Simulation summary

r²SCAN predicts that monoclinic Al₂As₄Ca₃ (C2/c) has a cell length a of 12.99 Å, a unit-cell parameter b of 10.11 Å and a c of 6.636 Å.

PBEsol gives Hg3STe2 (I-4m2) a cell length a of 4.462 Å and a c of 18.96 Å.

r²SCAN predicts that La3TiAlS7 (P63) has a cell length a of 10.12 Å and a c of 6.288 Å.

PBEsol gives a (110) film of ZrNi2Ga (about 8 Å thick) a cell length a of 4.266 Å, a unit-cell parameter b of 6.033 Å, a mean nearest-neighbor separation of 2.512 Å and a distance between the outermost atomic planes of 6.778 Å.

PBEsol predicts that a thin film exposing the (100) face of Al₂Mo₂Ti (about 10 Å thick (on the ordered crystal's own axes)) has a cell length a of 3.367 Å, a unit-cell parameter b of 6.727 Å, a mean nearest-neighbor separation of 2.542 Å and a distance between the outermost atomic planes of 8.959 Å.

HSE06 predicts that Sb substituting for Se in BiSeO3Cl (P212121) (1 in 4) has a cell length a of 6.581 Å, a unit-cell parameter b of 8.059 Å, a c of 8.803 Å, an average bond length at the dopant site (3 nearest neighbors) of 1.914 Å and a relative variation of the volume per atom of -0.325 %.

r²SCAN gives Bi incorporated on the Sb sublattice (site 2 of 2) in monoclinic AsGa₃PSb (Cm) (8.33% Bi) a cell length a of 21.12 Å, a unit-cell parameter b of 4.058 Å, a c of 6.688 Å, an average bond length at the dopant site (4 nearest neighbors) of 2.644 Å and a relative variation of the volume per atom of 0.336 %.

r²SCAN predicts that orthorhombic CuRu₃Ti₄ (Pmmm) has a cell length a of 3.071 Å, a unit-cell parameter b of 4.323 Å and a c of 8.661 Å.

r²SCAN gives orthorhombic La₄Te₇ (Cmm2) a cell length a of 9.023 Å, a unit-cell parameter b of 9.027 Å and a c of 9.226 Å.

r²SCAN gives rhombohedral InY₄Zn₃ (R3̄m) a cell length a of 5.112 Å and a c of 25.11 Å.

r²SCAN predicts that Si incorporated on the As sublattice (next to 1 Al and 3 Ga) in orthorhombic Al₃As₄Ga₃P₂ (Pmm2) (6.25% Si) has a cell length a of 3.958 Å, a unit-cell parameter b of 11.88 Å, a c of 5.606 Å, an average bond length at the dopant site (4 nearest neighbors) of 2.395 Å and a relative variation of the volume per atom of -0.026 %.

r²SCAN gives tetragonal Al₅NiPd₄ (P4/mmm) a cell length a of 2.998 Å and a c of 15.27 Å.